Simulation summary

At the hybrid DFT (HSE06) level, the (100) surface of LaRu2SiAs (I4mm) (10.5 Å film) shows a density of states within about 0.2 eV of the Fermi energy of 0.307 states/eV per atom.
According to hybrid DFT (HSE06), the (010) face of orthorhombic ScMo5 (Cmmm, no. 65) (9.6 Å thick layer) has a density of states within about 0.2 eV of the Fermi energy of 1.116 states/eV per atom.
At the hybrid DFT (HSE06) level, the (100) surface of SrAuCuSi2 (I-4m2) (6.4 Å film) (remark: doubtful) shows a density of states within about 0.2 eV of the Fermi energy of 0.278 states/eV per atom.
According to hybrid DFT (HSE06), the (11-20) face of hexagonal Hf4GeC2Bi (P-6m2, no. 187) (6.7 Å thick layer) has a density of states within about 0.2 eV of the Fermi energy of 0.337 states/eV per atom.
According to HSE12, the (100) face of orthorhombic Ba3Pd2Ga2 (Immm, no. 71) (10.9 Å thick layer) has a density of states within about 0.2 eV of the Fermi energy of 0.483 states/eV per atom.
According to DFT (r2SCAN), Pd3NiCu2 (P4/mmm) has a density of states within about 0.2 eV of the Fermi energy of 0.572 states/eV per atom, a spin polarization ratio near the Fermi energy of -61.63 % and a maximum site-projected spin moment of 1.038 μ_B.
According to hybrid DFT (HSE06), tetragonal ZrFeNiSi2 (I-4m2, no. 119) has a density of states within about 0.2 eV of the Fermi energy of 0.320 states/eV per atom.
At the DFT (r2SCAN) level, the (10-10) face of trigonal TiPd7Cu4 (P-3m1, no. 164) (3.7 Å thick layer) shows a density of states within about 0.2 eV of the Fermi energy of 0.749 states/eV per atom.